When gaseous WOI2 (10 Pa in 100 Pa of N2) is calculated with unimolecular rate theory on ωB97M(2)//PBE0-D3(BJ) (remark: the same calculation in ωB97M-V missed its lab check on main-group rates), the log10 of the upper limit to the total single-step unimolecular decomposition rate in s⁻¹ at 100 °C is -31.7, the log10 of the upper limit to the total single-step unimolecular decomposition rate in s⁻¹ at 200 °C is -22.4, the log10 of the upper limit to the total single-step unimolecular decomposition rate in s⁻¹ at 300 °C is -16.5 and the log10 of the upper limit to the total single-step unimolecular decomposition rate in s⁻¹ at 400 °C is -12.3.

We ran rev-vdW-DF2 on star-C4 adsorbed on Al/Ni-terminated NiAl(110) (star-C4: three bare carbon atoms around a fourth) and found that its nearest-neighbour C_ads–Ni_surf distance is 1.90 angstrom, its nearest-neighbour C_ads–Al_surf distance is 1.96 angstrom and its C–C bond length in the adsorbate is 1.48 angstrom.

When the reaction H* + H* → H2(g) (recombinative desorption) at two neighbouring top atoms (In-H and Ga-H) on H-covered (0001) surface of GaN (H on three top atoms in four, 1.05 nm² cell) is calculated with ωB97M-V//r²SCAN+rVV10 (remark: not checked against measurements), the reaction energy ΔEr to the isolated products is 1.75 eV, the reaction energy, final state = products on the surface before desorption is 1.52 eV and the energy required to desorb the gaseous product is 0.24 eV.

We ran harmonic transition-state theory on rev-vdW-DF2 on the dissociation of adsorbed CH2C(NH)NH2 into adsorbed CH2C(N)NH2 and H on the Ni/Si-terminated NiSi(111) surface (remark: this method missed its lab check on barriers) and found that its log10 of the forward rate coefficient in s⁻¹ at 200 °C is 3.1, its log10 of the forward rate coefficient in s⁻¹ at 300 °C is 4.9, its log10 of the forward rate coefficient in s⁻¹ at 400 °C is 6.1 and its log10 of the reverse rate constant in s⁻¹ at 300 °C, per site at unit coverages is -0.4.

We ran DFT (PBEsol) on boron in an interstitial position (B_i) in magnesium oxide (in the lowest form on its migration path) (remark: not checked against measurements) and found that its one third of the trace of the isotropic elastic dipole tensor, Tr(P)/3, in the +3 charge state with the Fermi energy at the valence-band edge (positive if the defect expands the lattice) is 17.7 eV.

When tetragonal (P42/nmc) ZrO2 with Si on 12.5% of the cation sites, the dopants occupying adjacent cation planes in turn, normal to the c axis of the polar phase (stress-free, Zr28Si4O64 cell) is calculated with HSE06 hybrid DFT (remark: not checked against measurements; the tetragonal cell is distorted, and is tetragonal only on average), the mean electronic dielectric constant is 4.53.

When interstitial H in RhSi (space group Pnma) is calculated with DFT (PBEsol) (remark: not checked against measurements), the formation energy relative to the most stable H site in the extreme Rh-rich limit, where a native defect has zero formation energy is 0.39 eV, the formation energy relative to the most stable H site in the extreme Si-rich limit, where a native defect has zero formation energy is 0.00 eV and the formation energy relative to the most stable H site, at the midpoint of the chemical potential range is 0.00 eV.

When a Ga atom (bonded to 5 O; to 4 O without the defect; 2.75 Å from the defect) at an O vacancy (charge +2; the missing O was bonded to 1 In and 2 Ga; nearest metals In at 2.0 Å, Ga at 2.7 Å, Ga at 3.0 Å, Ga at 3.2 Å and Ga at 3.7 Å) in amorphous InGaZnO4 of low density (4.75 g/cm³) is calculated with HSE06 on r²SCAN geometries (remark: such values missed their lab check; a learned potential made the glass; includes a lasting rearrangement of the glass), the ⁷¹Ga quadrupolar coupling constant C_Q is -15.6 MHz.

When an O atom (bonded to 1 In and 3 Zn; 3.47 Å from the defect) at interstitial H (charge -1; as a hydroxyl; nearest metals Zn at 2.4 Å, Zn at 2.5 Å, In at 2.6 Å, In at 2.6 Å and In at 2.8 Å) in amorphous In-Zn mixed oxide with a molar In-to-Zn ratio of 1:2 is calculated with LAK on r²SCAN geometries (remark: such values missed their lab check; a learned potential made the glass; it may ionize in a larger cell; metals trap two of the electrons, and in HSE06 such forms are almost never as stable as charge +1; includes a lasting rearrangement of the glass), the ¹⁷O C_Q is -2.85 MHz.

When boron-site carbon (C_B) in h-boron nitride (space group #194) is calculated with HSE06 hybrid DFT (remark: this method missed its lab check), the most positive stable charge state is 1 e and the q_min (lowest stable charge state) is -1 e.

We ran RPBE on the bcc Mo Σ13 (431)[-111] symmetric tilt grain boundary containing Ta (one solute atom per 1.01 nm²) (remark: only its sign in r2SCAN was checked against measurements) and found that its free-surface minus interface segregation energy per solute atom (Rice-Wang, negative = embrittling), with the solute at its as-cleaved surface site is 0.23 eV.

We ran r²SCAN on HSE06 geometries on aluminum-site copper (Cu_Al) in alpha-alumina (space group #167) (charge +1, spin 1/2, about C1 symmetry, nucleus: Al with 6 O at 1.84 to 1.96 Å, 2.81 Å from the atom with the most spin) and found that its ²⁷Al nuclear quadrupole coupling constant (NQCC) is -1.80 MHz and its N↑ − N↓ in the atom's Voronoi cell is -0.002 electrons.

We ran r²SCAN+rVV10 on Si in place of Hf at the 180° domain wall on (010) in polar orthorhombic (Pca21) HfO2 (with the tetragonal pattern kept and the polar layers in register, charge 0, defect at (0, 0, 0) of the non-polar parent's cell, one defect per 53 Å² of wall) and found that its shortest silicon bond at the most stable domain-wall position is 1.67 angstrom, its QB(Si), lowest-energy site at the wall is 3.30 e, its shortest bond length of Si in the energetically favoured domain is 1.75 angstrom and its net Bader charge of Si in the lower-energy domain is 3.29 e.

We ran r²SCAN on HSE06 geometries on hafnium-site molybdenum (Mo_Hf) in monoclinic hafnium oxide (space group #14) (charge -1, spin 3/2, about C1 symmetry, nucleus: O with 3 Hf at 2.08 to 2.13 Å, 2.69 Å from the atom with the most spin) and found that its ¹⁷O quadrupole coupling constant is 1.67 MHz and its N↑ − N↓ in the atom's Voronoi cell is 0.051 electrons.

When CH3CO* → CH3* + CO* on Ni-terminated δ-Ni2Si(100) (b < a < c) is calculated with r²SCAN+rVV10//rev-vdW-DF2 (remark: the same calculation in rev-vdW-DF2 missed its lab check), the forward barrier Ea,fwd, referenced to the adsorbed reactant is 0.93 eV.

When W_1 on Ir(111) is calculated with RPBE (remark: the same calculation in r2SCAN+rVV10 missed its lab check on metal adatoms), the ΔE_ads from the free atom (negative = exothermic) is -6.130 eV.

We ran B3LYP-D4/C-PCM with no outer waters on Sb(OH)6⁻ (aq) (octahedral, singlet) and found that its bond length r(O-H) at the H bearing the most positive charge is 0.970 angstrom, its zero-point energy correction is 206.2 kJ/mol, its harmonic vibrational frequency for symmetric stretching of the bonds to antimony is 555 cm^-1 and its coordination number of the Sb center is 6.

We ran B3LYP-D4/C-PCM on the first transition state in the aqueous cleavage of the Si-O bond of Si(OH)2-O in the ring Si(OH)2O(SiH2O) (a cluster model of strained SiO2) by water (3 further explicit waters, in pure water, associative path; at this point: Si-O forms) and found that its d(Si–O) for the bond to the leaving group is 1.696 angstrom, its magnitude of the imaginary vibrational frequency is 51 cm^-1, its bond-forming Si–O distance is 2.621 angstrom and its angle θ between the incipient bond and the bond to the leaving group (LG) is 81 degrees.

We ran r²SCAN + spin-orbit coupling + Boltzmann transport on RhTe (space group P63/mmc) (remark: the same calculation in r2SCAN missed its lab check) and found that its electron mean free path λ along a at 295 K, from the ρλ product and the phonon-limited resistivity is 4.30 nm, its EMFP at 295 K, ∥ c (ρλ product / phonon-limited resistivity) is 3.45 nm, its current-weighted average electronic mean free path in the a direction at 295 K is 4.58 nm and its λe along c (current-weighted, T = 295 K) is 4.17 nm.

We ran DD-r²SCAN on a substitutional antimony impurity (Sb_C) in carbon (space group #227) (in its lowest form at each charge) and found that its one third of the trace of the isotropic elastic dipole tensor, Tr(P)/3, in the +1 charge state with the Fermi energy at the valence-band edge (positive if the defect expands the lattice) is 49.6 eV.

When a Hf atom (bonded to 7 O at 2.08 to 2.42 Å; 6.0 Å into the amorphous HfO2 from the interface) in a stack of a-HfO2/a-SiO2 stack (model 2) is calculated with r²SCAN ΔSCF on HSE06 geometries (remark: atoms' shifts narrowly missed their lab check; one small model of the interface; the frozen core made Hf's shifts 21% too large in test molecules), the Hf 4f CLS vs. mean BE inside a-HfO2 is -0.06 eV.

We ran r²SCAN+rVV10 on iPrOH adsorbed on Si0.5Ge0.5(100)-(2×1), with one H on each dimer atom (coverage 0.82 per nm², intact) (remark: one random arrangement of the alloy) and found that its E_def,surf is 0.01 eV, its energy cost of distorting the adsorbate from its free geometry to its adsorbed geometry is 0.01 eV, its interaction energy between the distorted adsorbate and distorted surface is -0.39 eV and its ΔEc,nl on adsorption (nonlocal dispersion term) is -0.23 eV.

When oxygen-site sulfur (S_O) in zinc oxide (neutral, averaged over directions) is calculated with PBEsol (partly with r²SCAN force constants) + T-matrix and Boltzmann transport (remark: the same calculation in r2SCAN missed its lab check), the kL (300 K, defect conc. 1e17 cm⁻³) is 46.4 W/mK, the lattice thermal conductivity at 300 K for a defect concentration of 1 × 10¹⁸ cm⁻³ is 46.2 W/mK, the phonon thermal conductivity at 300 K and a defect density of 1 × 10¹⁹ cm⁻³ is 45.1 W/mK, the κL at 300 K with 1 × 10²⁰ defects/cm³ is 37.8 W/mK and the κ_lat(300 K) at a defect concentration of 1×10²¹ cm⁻³ is 22.0 W/mK.

We ran transition-state theory on r²SCAN-D4//PBE0-D3(BJ) with Lindemann falloff on the gas-phase reaction Cu(iPr-amd) → Cu(CH3) + CH3CH(CH3)NC(CH3)NCHCH3 (iPr-amd: N,N'-diisopropylacetamidinate) (remark: the same calculation in ωB97M-V missed its lab check on main-group rates; the saddle lies below the separated products) and found that its log10(k/s⁻¹) at 300 °C and 100 Pa N2 is 6.2.